DFT results

| Crystal | Symmetry | Case | Method | Remark | Work function [eV] |
|---|---|---|---|---|---|
| Rh5Ge2Si | Pbam, orthorhombic | (100) slab, thickness t = 13.4 Å | DFT-r2SCAN | - | 4.53 |
| TiMnCoGe | F-43m | (110) surface, 4.1 Å film | DFT-r2SCAN | doubtful | 4.25 |
| FeRh2Al3 | P4/mmm, tetragonal | (101) slab, thickness t = 8.3 Å | DFT-PBEsol | - | 4.25 |
| FePdP | P4/nmm, tetragonal | (100) slab, thickness t = 9.0 Å | DFT-HSE06 | - | 4.84 |
| ScPd2In2 | P-3m1 | (0001) surface, 10.9 Å film | DFT-HSE06 | - | 3.99 |
| TaCuGe | Pnma | (001) surface, 3.7 Å film | DFT-HSE06 | - | 4.10 |
| Pd2Au8Ag | - | thin film exposing the (110) face, about 8 Å thick, orientation given in the ordered crystal's axes, with copper in place of the outermost gold | vdW-DF-cx | - | 4.75 |
| Fe3PtNi2 | P4/mmm | (110) surface, 3.6 Å film | DFT (LDA) | - | 4.72 |
| Cr3Fe | R-3m, rhombohedral | (0001) slab, thickness t = 4.8 Å | DFT-r2SCAN | doubtful | 3.74 |
| α-CTa2 | - | (11-20) slab, thickness t = 6.2 Å | DFT-PBEsol | - | 3.68 |
| TaPd6Cu5 | Cmmm, orthorhombic | (010) slab, thickness t = 17.6 Å | optB88-vdW | - | 4.85 |
| Fe2Ga3 | P-3m1, trigonal | (0001) slab, thickness t = 19.5 Å | DFT-PBEsol | - | 4.57 |
| ZrAu2 | - | thin film exposing the (100) face, thickness ≈ 7 Å, Pd substituted for the outermost Au | BLYP | - | 3.30 |
| V5Cr3 | - | (110) film, about 8 Å thick, with Mo for the outermost Cr | DFT (LDA) | - | 4.66 |
| FeZn2 | Cmcm, orthorhombic | (001) slab, thickness t = 4.2 Å | r2SCAN+rVV10 | - | 4.58 |
| Mg2NiSi | P63/mmc, hexagonal | (11-20) slab, thickness t = 6.1 Å | DFT-r2SCAN | - | 4.05 |
| Co3Pt2Ni4 | - | thin film exposing the (100) face, ≈11-Å-thick layer, indices in the ordered crystal's lattice basis | DFT-PBEsol | - | 4.79 |
| Mn2Rh3Ge | - | (010) film, about 13 Å thick (on the ordered crystal's own axes), with Fe for the outermost Mn | DFT-HSE06 | - | 4.66 |
| MnNi5Zn6 | Immm, orthorhombic | (001) slab, thickness t = 11.3 Å | HISS | - | 4.36 |
| Hf2NiZnN | P4/nmm | (100) surface, 8.5 Å film | DFT-PBEsol | - | 3.94 |
| YNi2Sb2 | P4/nmm, tetragonal | (100) slab, thickness t = 6.5 Å | DFT-PBEsol | - | 4.20 |
| Nb3Ni2 | I4/mmm, tetragonal | (110) slab, thickness t = 9.0 Å | DFT-HSE06 | - | 4.28 |
| orthorhombic CaNbO3 | - | (001) slab, thickness t = 8.2 Å | mBEEF | - | 2.80 |
| Ta7Mo | I4/mmm, tetragonal | (100) slab, thickness t = 11.5 Å | DFT-r2SCAN | - | 4.80 |